r²SCAN+SOC gives the (100) surface of CaYAgS3 [P21/m] (14.6 Å film) an ionization potential of 5.6 eV.
DFT-LDA gives a (010)-oriented strontium trisulfide surface [No. 41] (8.1-Å-thick slab) an ionization potential of 5.2 eV.
r²SCAN predicts that the (010) surface of Al2O3 [P21/c] (12.0 Å film) has an ionization potential of 7.6 eV.
r²SCAN gives a (010)-oriented strontium disulfide surface [No. 15] (4.5-Å-thick slab) an ionization potential of 5.2 eV.
rev-vdW-DF2 predicts that a nanosheet of ordered ZrS$_{0.5}$Se$_{1.5}$ [No. 31] (2 layers thick) has an ionization potential of 5.9 eV.
HISS gives a (100)-oriented MgLaNO surface [No. 29] (11.4-Å-thick slab) an ionization potential of 4.3 eV.
GGA-PBEsol predicts that a nanosheet of Sn$_{2}$GeS$_{2}$Se$_{4}$ has an ionization potential of 5.9 eV.
HSE predicts that a (010)-oriented ordered In$_{0.2}$Ga$_{0.2}$Al$_{0.6}$Sb surface [No. 8] (8.8-Å-thick slab) has an ionization potential of 5.1 eV.
GGA-PBEsol gives a (100)-oriented Zn$_{2}$Sn$_{2}$GeO$_{8}$ surface [No. 12] (5.2-Å-thick slab) an ionization potential of 7.1 eV.
TASK predicts that a (110)-oriented Sr$_{2}$PtH$_{6}$ surface [No. 64] (7.7-Å-thick slab) has an ionization potential of 3.9 eV.
r²SCAN+rVV10 gives a (110)-oriented Pb$_{2}$Ti$_{3}$O$_{8}$ surface [No. 12] (10.6-Å-thick slab) an ionization potential of 5.7 eV.
r²SCAN gives a nanosheet of indium sesquitelluride (remark: doubtful) an ionization potential of 5.1 eV.
HSE predicts that a (100)-oriented ordered AlP$_{0.25}$As$_{0.5}$Sb$_{0.25}$ surface [No. 121] (8.6-Å-thick slab) has an ionization potential of 5.2 eV.
mBEEF predicts that a nanosheet of cobaltic chloride has an ionization potential of 7.7 eV.
HSE12 predicts that a (10$\bar{1}$1)-oriented SrMg$_{2}$F$_{6}$ surface [No. 162] (13.6-Å-thick slab) has an ionization potential of 10.1 eV.
HISS+SOC gives a film, in (010) orientation, of LaPTe (approximately 8 Å thick, indexed in the ordered unit cell, with S on the outermost Te sites) an ionization potential of 4.2 eV.
r²SCAN+rVV10 gives a nanosheet of ordered CrSeCl$_{0.5}$I$_{0.5}$ [No. 25] (2 layers thick) (remark: doubtful) an ionization potential of 6.4 eV.
HSE06+D3 gives a nanosheet of ordered GaSe$_{0.75}$S$_{0.25}$ [No. 26] (1L) (remark: doubtful) an ionization potential of 6.5 eV.
GGA-PBEsol gives a (100)-oriented In$_{2}$GaP$_{2}$Sb surface [No. 119] (8.4-Å-thick slab) an ionization potential of 4.5 eV.
HSE predicts that a (100) slab of sodium chromate(VI) [No. 121] (8.3-Å-thick slab) has an ionization potential of 7.9 eV.
HLE16 gives a film, in (001) orientation, of lutetium vanadate (approximately 8 Å thick, indexed in the ordered unit cell, with S on the outermost O sites) an ionization potential of 8.2 eV.
HSE predicts that a (11$\bar{2}$0)-oriented ordered Mg$_{0.5}$Cd$_{0.5}$Te surface [No. 160] (6.9-Å-thick slab) has an ionization potential of 5.9 eV.
HSE gives a (100)-oriented KInTe$_{2}$ surface [No. 140] (4.3-Å-thick slab) an ionization potential of 5.9 eV.
GGA-PBEsol predicts that a (100)-oriented BaAg$_{2}$SiSe$_{2}$Te$_{2}$ surface [No. 5] (7.3-Å-thick slab) has an ionization potential of 5.1 eV.
HSE predicts that a (11$\bar{2}$0)-oriented Cd$_{2}$HgO$_{3}$ surface [No. 166] (3.4-Å-thick slab) has an ionization potential of 6.3 eV.
BEEF-vdW gives a (010)-oriented ordered Mg$_{0.4}$Cd$_{0.6}$Se$_{0.4}$Te$_{0.6}$ surface [No. 8] (6.7-Å-thick slab) an ionization potential of 5.7 eV.
HISS predicts that the (010) surface of CdZn2O3 [Cc] (5.0 Å film) has an ionization potential of 6.6 eV.
r²SCAN predicts that a (11$\bar{2}$0)-oriented ordered Cd$_{0.6}$Zn$_{0.4}$S$_{0.2}$Se$_{0.8}$ surface [No. 160] (4.1-Å-thick slab) has an ionization potential of 6.1 eV.
GGA-PBEsol gives a (001)-oriented La$_{2}$CrO$_{6}$ surface [No. 15] (8.0-Å-thick slab) an ionization potential of 5.1 eV.
HISS predicts that a (010)-oriented SrHOBr surface [No. 12] (4.2-Å-thick slab) has an ionization potential of 7.6 eV.
TASK predicts that a (010)-oriented FeSeS surface [No. 14] (8.3-Å-thick slab) has an ionization potential of 4.7 eV.
GGA-PBEsol gives a (110)-oriented zinc-blende cadmium(II) selenide surface (6.5-Å-thick slab) an ionization potential of 5.6 eV. In the lab, CdSe (phase not stated) shows an ionisation energy of 6.62 eV (single crystal, (110) face, 1x1 surface).